When a H–S defect pair (H_i–S_C) in cubic diamond (C) (charge -1, Cs symmetry, local vibrational mode: the 2nd highest of 3, a bend or wag of H across its bond to S) is calculated with DFT (r2SCAN), the harmonic wavenumber is 2004 cm-1 and the harmonic wavenumber (D in place of the defect's H) is 1472 cm-1.
We ran rev-vdW-DF2 on the band of the Hf-O stretch of O bonded to three Hf and Mo (mixed with the Mo-O stretch of O bonded to three Hf and Mo; one mode per cell) at the reacting site after the step MoCl5 → MoCl4* + Cl* on bare (-111) surface of monoclinic HfO2 (1.3 nm² supercell) (remark: such values missed their lab check in r2SCAN+rVV10; the product may have lower forms; less sure, as it couples to atoms that were held) and found that its harmonic wavenumber is 503 cm-1.
When the band of the antisymmetric C-H stretch of CH3 bonded to N (the lower in wavenumber of 2 such; 9 modes per cell) at the reacting site after the step O-H* + Hf(NMe2)4 → O-Hf(NMe2)3* + HNMe2 on β-Si3N4(0001) surface terminated with 6.0 OH and 6.0 NH per nm² (1.5 nm² supercell) is calculated with rev-vdW-DF2 (remark: such values missed their lab check in r2SCAN+rVV10; the product may have lower forms), the harmonic wavenumber (intensity-weighted mean) is 2927 cm-1.
When a N–B defect pair (NGe–BGe) in Ge (at the measured lattice, charge 0, C3v symmetry, local vibrational mode: the 3rd highest of 3) is calculated with RPBE, the harmonic wavenumber (64-site cell, one k-point) is 320 cm-1.
We ran RPBE at r2SCAN's lattice on an O–Zr defect pair (O_i–Zr_Y) in C-type Y2O3 (charge -1, C1 symmetry, local vibrational mode: the 2nd highest of 3) (remark: its lab check passed, but had no case like this; may lie within the host's longitudinal optical band) and found that its harmonic wavenumber is 625 cm-1.
We ran rev-vdW-DF2 on the band of the Si-O stretch of OH bonded to Si (mixed with the motion of the slab's own bonds; one mode per cell) at the reacting site after the step O-MoCl3(OH)* + H2O → O-MoCl2(OH)2* + HCl (earlier: MoCl5 binds at O-H and loses Cl as HCl, then H2O replaces the grafted group's Cl with OH, releasing HCl) on Q³ α-cristobalite SiO2(101) surface (4.9 SiOH nm⁻²) (1.6 nm² supercell) (remark: such values missed their lab check in r2SCAN+rVV10; the product may have lower forms) and found that its harmonic wavenumber is 900 cm-1.
We ran r2SCAN+rVV10 on the band of the O-C stretch of CH bonded to two C and O (mixed with the C-C stretch of CH3 bonded to C; one mode per cell) at the reacting site before the step O-AlMe(OiPr)* + H2O → O-Al(OH)(OiPr)* + CH4 (earlier: AlMe2(OiPr) monomer binds at O-H and loses Me as CH4) on a-InGaZnO4 (6.9 OH/nm²) (1.2 nm² supercell) (remark: such values missed their lab check in r2SCAN+rVV10; one small patch, and a learned potential made the glass) and found that its harmonic wavenumber is 957 cm-1.
When the band of the scissor of NH2 bonded to Mo and N (one mode per cell) at the reacting site after the step N2H4 → NHNH2* + H* (N2H4 dissociates at a bond to H) on clean Mo(110) (1.1 nm² supercell) is calculated with DFT (PBEsol) (remark: such values missed their lab check in r2SCAN+rVV10; the product may have lower forms), the harmonic wavenumber is 1519 cm-1.
When the band of the Si-H stretch of SiH bonded to Ge and two Si (one mode per cell) at the reacting site after the step PH3(g) → PH2* + H* (at two bonded surface atoms (bare Ge and bare Ge)) on Si(110) covered with hydrogen except at the reacting site (1.3 nm² supercell) is calculated with r2SCAN+rVV10 (remark: the product may have lower forms), the harmonic wavenumber is 2147 cm-1, the anharmonic wavenumber (Morse estimate) is 2066 cm-1 and the harmonic wavenumber with D in place of H is 1544 cm-1.
When the band of the antisymmetric Mo-C stretch of C bonded to Mo and O (mixed with the skeletal bend at C bonded to Mo and O; 2 modes per cell) at the reacting site after the step Mo(CO)6 → Mo(CO)5* + CO* on clean W(110) (1.1 nm² supercell) is calculated with rev-vdW-DF2 (remark: such values missed their lab check in r2SCAN+rVV10; the product may have lower forms), the harmonic wavenumber (intensity-weighted mean) is 384 cm-1.
We ran HSE06 at r2SCAN's lattice on a Si–O defect pair (SiGa–OAs) in GaAs (charge +2, Cs symmetry, local vibrational mode: the 2nd highest of 4) and found that its harmonic wavenumber (64-site cell, one k-point) is 411 cm-1.
When a Si–Al defect pair (SiLa–AlLa) in hexagonal La2O3 in P-3m1 (charge -1, C1 symmetry, local vibrational mode: the 2nd highest of 7, mainly a stretch of O-Si) is calculated with DFT (r2SCAN) (remark: its lab check passed, but had no case like this; the structure may be metastable in r2SCAN), the harmonic wavenumber is 701 cm-1 and the harmonic wavenumber (³⁰Si in place of ²⁸Si at the defect's Si) is 693 cm-1.
When the band of the antisymmetric deformation of CH3 bonded to C (the lower in wavenumber of 2 such; one mode per cell) at the reacting site after the step AlMe2(OiPr) → AlMe(OiPr)* + Me* on clean Ru(0001) (1.0 nm² supercell) is calculated with DFT (PBEsol) (remark: such values missed their lab check in r2SCAN+rVV10; the product may have lower forms), the harmonic wavenumber is 1341 cm-1.
When the band of the umbrella of CH3 bonded to N (2 modes per cell) at the reacting site after the step SiMe3(NMe2) → SiMe3* + NMe2* on bare Al(111) (1.1 nm² cell) is calculated with rev-vdW-DF2 (remark: such values missed their lab check in r2SCAN+rVV10; the product may have lower forms), the harmonic wavenumber (intensity-weighted mean) is 1399 cm-1.
We ran RPBE at r2SCAN's lattice on a N–Sc defect pair (N_i–Sc_Ga) in GaN (charge -1, C1 symmetry, local vibrational mode: the 3rd highest of 5) (remark: the structure may be metastable in r2SCAN; may lie within the host's longitudinal optical band) and found that its harmonic wavenumber is 751 cm-1.
When a H–Re defect pair (H_i–Re_W) in 2H-WSe2 (2H polytype, at the measured lattice, charge +1, C2v symmetry, local vibrational mode: the 2nd highest of 3) is calculated with DFT (r2SCAN), the harmonic wavenumber is 1136 cm-1, the harmonic wavenumber (72-site cell, one k-point) is 1127 cm-1 and the harmonic wavenumber (D in place of the defect's H) is 807 cm-1.
We ran HSE06 at r2SCAN's lattice on interstitial N next to interstitial N in wurtzite AlN in P63mc (charge 0, C1 symmetry, local vibrational mode: the 2nd highest of 3, mainly a stretch of N-N) and found that its harmonic wavenumber is 1250 cm-1.
We ran RPBE at r2SCAN's lattice on C on O's site next to Y on Zr's site in HfZrO4 in Pc (polar orthorhombic phase, Hf and Zr in alternate (001) planes, charge -1, at a 4-fold site of O, C1 symmetry, local vibrational mode: the only one, an asymmetric Hf-C-Zr stretch) (remark: its lab check passed, but had no case like this) and found that its harmonic wavenumber is 837 cm-1.
We ran DFT (PBEsol) on the band of the O-H stretch of OH bonded to Hf (3 modes per cell) at the reacting site before the step O-H* + O-Hf(OH)3* → (O)2Hf(OH)2* + H2O (earlier: HfCl4 binds at O-H and loses Cl as HCl, then H2O replaces the grafted group's Cl with OH, releasing HCl (three times)) on hydroxylated α-Al2O3(0001), with 15.3 bridging OH per nm² (1.4 nm² cell) (remark: such values missed their lab check in r2SCAN+rVV10) and found that its harmonic wavenumber (intensity-weighted mean) is 3756 cm-1.
When W on In's site next to interstitial O in bixbyite In2O3 in Ia-3 (charge +1, C1 symmetry, local vibrational mode: the 3rd highest of 5, mostly of atoms other than the defect's O) is calculated with RPBE at r2SCAN's lattice (remark: its lab check passed, but had no case like this), the harmonic wavenumber is 679 cm-1.
We ran r2SCAN+rVV10 on the band of the antisymmetric C-H stretch of CH2 bonded to C and Ir (one mode per cell) at the reacting site before the step ZnEt* → Zn* + Et* (earlier: ZnEt2 dissociates at its bond to Et) on clean Ir(111) (1.0 nm² supercell) (remark: such values missed their lab check in r2SCAN+rVV10; noisy force constants) and found that its harmonic wavenumber is 3059 cm-1, its anharmonic wavenumber (Morse estimate) is 2923 cm-1 and its harmonic wavenumber with D in place of H is 2268 cm-1.
We ran RPBE at r2SCAN's lattice on a Li substitutional on Zr (LiZr) in baddeleyite (ZrO2) (charge -1, C1 symmetry, local vibrational mode: the only one, mainly a stretch of O-O) (remark: its lab check passed, but had no case like this) and found that its harmonic wavenumber is 839 cm-1.
When a vacancy–O defect pair (VAl–OAs) in AlAs (charge 0, C3v symmetry, local vibrational mode: the 3rd highest of 5, mostly of atoms other than the defect's O, 2-fold degenerate, in a phonon gap) is calculated with DFT (r2SCAN) (remark: its lab check passed, but had no case like this; the ground state's spin is unsure), the harmonic wavenumber is 312 cm-1 and the harmonic wavenumber (64-site cell, one k-point) is 313 cm-1.